1. Zn substituting for Ti at the (131) twin boundary in C54 TiSi₂, 1.37 solute atoms per square nanometre, a-axis shortest, c-axis longest: PBEsol + Landauer transport (remark: the same calculation in r2SCAN missed its lab check on pure metals' clean boundaries; may not be converged) solute contribution to the specific grain boundary resistance 0.15 fΩ m², resistance–area product (RA) 2.07 fΩ m², average electron reflection coefficient 56.3 %, area-normalized Landauer conductance 0.2719 ×10¹⁵ S/m²
2. Mg impurity at the hcp Ru (10-13)[1-210] symmetric tilt GB, occupying Ru lattice sites, 1.5 solutes per nm²: PBEsol + Landauer transport (remark: the same calculation in r2SCAN missed its lab check on pure metals' clean boundaries; may not be converged) solute contribution to the specific grain boundary resistance 0.116 fΩ m², resistance–area product (RA) 0.436 fΩ m², average electron reflection coefficient 43.3 %, area-normalized Landauer conductance 0.9929 ×10¹⁵ S/m²
3. P replacing Si at the Σ = 9 (221)[1-10] symmetrical tilt grain boundary in C1 (fluorite) CoSi₂, 2.36 solute atoms/nm²: r²SCAN + Landauer transport (remark: this method missed its lab check on pure metals' clean boundaries; may not be converged) solute contribution to the specific grain boundary resistance -0.11 fΩ m², resistance–area product (RA) 1.87 fΩ m², average electron reflection coefficient 60.3 %, area-normalized Landauer conductance 0.3223 ×10¹⁵ S/m²
4. Σ9 (221) symmetric tilt grain boundary about the [1-10] axis in CsCl-type NiAl with W in place of Ni, 4.06 solute atoms/nm²: r²SCAN + Landauer transport (remark: this method missed its lab check on pure metals' clean boundaries; a lower structure may exist; may not be converged) solute contribution to the specific grain boundary resistance 0.26 fΩ m², resistance–area product (RA) 1.37 fΩ m², average electron reflection coefficient 59.2 %, area-normalized Landauer conductance 0.4315 ×10¹⁵ S/m²
5. N at the Σ3 (111)[1-10] symmetric tilt grain boundary in bcc W, interstitial, 2.87 solute atoms per nm²: PBEsol + Landauer transport (remark: the same calculation in r2SCAN missed its lab check on pure metals' clean boundaries; the functionals differ widely on the added resistance; may not be converged) solute contribution to the specific grain boundary resistance -0.22 fΩ m², resistance–area product (RA) 1.20 fΩ m², average electron reflection coefficient 52.6 %, area-normalized Landauer conductance 0.4405 ×10¹⁵ S/m²
6. Ta-doped Σ3 (112)[1-10] symmetric tilt grain boundary of fcc Rh, occupying Rh lattice sites, 2.83 solutes per nm²: PBEsol + Landauer transport (remark: the same calculation in r2SCAN missed its lab check on pure metals' clean boundaries; the solute hardly binds there; the solute's site lies off the boundary plane; may not be converged) solute contribution to the specific grain boundary resistance 0.127 fΩ m², resistance–area product (RA) 0.512 fΩ m², average electron reflection coefficient 54.1 %, area-normalized Landauer conductance 1.056 ×10¹⁵ S/m²
7. Mn at a symmetric tilt GB (Σ11, GB plane (332), rotation axis [1-10]) in Mo (bcc), occupying Mo lattice sites, 4.3 solutes per nm²: r²SCAN + Landauer transport (remark: this method missed its lab check on pure metals' clean boundaries; what a magnetic solute adds depends strongly on the functional; the functionals differ on the solute's moment; may not be converged) solute contribution to the specific grain boundary resistance -0.071 fΩ m², resistance–area product (RA) 0.843 fΩ m², average electron reflection coefficient 50.4 %, area-normalized Landauer conductance 0.5977 ×10¹⁵ S/m²
8. B at the Σ = 9 (114)[1-10] symmetric tilt grain boundary in fcc Ir, interstitial impurity, 3.19 impurity atoms per nm²: PBEsol + Landauer transport (remark: the same calculation in r2SCAN missed its lab check on pure metals' clean boundaries; a lower structure may exist; may not be converged) solute contribution to the specific grain boundary resistance -0.018 fΩ m², resistance–area product (RA) 0.525 fΩ m², average electron reflection coefficient 52.1 %, area-normalized Landauer conductance 0.9907 ×10¹⁵ S/m²